Calculated properties

Within r²SCAN, LaAu2GeSb (P4/nmm) is found to have an E_f of -0.6 eV/atom.

orthorhombic Ta4IrZn3 (#47) was studied in OFR2 (remark: doubtful: it includes the strain energy of another functional's geometry), where its E_f equals -0.2 eV/atom.

Within r²SCAN, tetragonal Pu4LuCo3 (#140) (remark: doubtful) is found to have an E_f of -0.1 eV/atom.

orthorhombic Ca4RhSn3 (#25) was studied in r²SCAN, where its E_f equals -0.6 eV/atom.

tetragonal SrCaB4C4 (#125) was studied in r²SCAN, where its E_f equals -0.5 eV/atom.

Within PBE+U, monoclinic AgFeTi3O8 (#8) is found to have an E_f of -2.8 eV/atom.

Within SCAN, monoclinic Lu2ScNbO7 (#8) (remark: doubtful: it includes the strain energy of another functional's geometry) is found to have an E_f of -3.6 eV/atom.

Within PET-OMat-S (machine-learned potential), triclinic ScPS2Se2 (#1) is found to have an E_f of -0.8 eV/atom.

Within r²SCAN, orthorhombic La2BiTe (#67) is found to have an E_f of -1.6 eV/atom.

orthorhombic C8O4Te2 (#29) was studied in rVV10, where its E_f equals 0.0 eV/atom.

tetragonal Hf3Pb2 (#127) was studied in SevenNet-l3i5 (machine-learned potential), where its E_f equals 0.1 eV/atom.

Within PET-OMat-S (machine-learned potential), monoclinic Cr3W2 (#12) is found to have an E_f of 0.1 eV/atom.